Calculated properties

| compound | symmetry | method | remark | magnetic moment [μB/atom] |
|---|---|---|---|---|
| CaCoRuSi2 | P4/nmm, No. 129 | r²SCAN | the magnetic order is undecided | 0.00 |
| indium(II) sulfide (InS) | Cm, No. 8 | r2SCAN+rVV10 | - | 0.00 |
| K2W2O7 | P21/c | r²SCAN | - | 0.00 |
| TiAg2Al5 | I4/mmm, No. 139 | r²SCAN | - | 0.00 |